DFT results

compound; symmetry; method; volume per atom [Å³/atom]
Rb2Pb2USe6; C2/m; r2SCAN+rVV10; 34.1